Sb6TeSe3 in Pm was studied in r²SCAN, where its density of states within about 0.4 eV of the Fermi level equals 0.398 states/eV per atom and its energy of mixing from Sb3Te2 and Sb3Se2 in the R-3m structure equals 2.627 meV/atom.